Simulation summary

DD-PBE0 on HSE06 geometries gives the complex formed by tungsten at the hafnium position and calcium at the hafnium position in m-hafnium oxide (charge -1, spin 1/2, about C1 symmetry, nucleus: W with 7 O at 1.90 to 2.22 Å, part of the defect and with the most spin) an integrated spin magnetization in the atom's Voronoi volume of 0.740 electrons.

PBEsol on HSE06 geometries predicts that B on C's site next to P on Si's site in 4H-SiC [P63mc] (4H polytype, charge +1, spin 1/2, on the quasi-cubic site of C and the quasi-cubic site of Si, about C1 symmetry, nucleus: Si with 3 C at 1.87 to 1.90 Å and 1 B at 2.02 Å, 2.02 Å from the atom with the most spin) has an integrated spin magnetization in the atom's Voronoi volume of 0.050 electrons.

HSE gives the complex formed by yttrium at the hafnium position and tungsten at the hafnium position in ordered Hf0.5Zr0.5O2 [No. 7] (polar orthorhombic phase, Hf and Zr in alternate (001) planes, charge 0, spin 1/2, about C1 symmetry, nucleus: Zr with 7 O at 2.03 to 2.27 Å, 3.49 Å from the atom with the most spin) an integrated spin magnetization in the atom's Voronoi volume of 0.003 electrons, a PAW-sphere s spin population of the atom of 0.001 electrons and a d-projected spin magnetization within the atom's PAW sphere of 0.002 electrons.

r²SCAN on HSE06 geometries gives the complex formed by titanium at the zirconium position and fluorine at the oxygen position in m-zirconia (charge -1, spin 1, on the O site with 3 Zr at a mean 2.09 Å, about C1 symmetry, nucleus: O with 3 Zr at 2.12 to 2.18 Å and 1 Ti at 2.27 Å, 2.27 Å from the atom with the most spin) an integrated spin magnetization in the atom's Voronoi volume of 0.037 electrons.

r²SCAN on HSE06 geometries gives the complex formed by substitutional germanium and substitutional gold in silicon-I (charge +1, spin 1, about Cs symmetry, nucleus: Ge with 3 Si at 2.39 to 2.40 Å and 1 Au at 2.57 Å, part of the defect, 2.57 Å from the atom with the most spin) (remark: the ground state is unsure) an integrated spin magnetization in the atom's Voronoi volume of 0.034 electrons.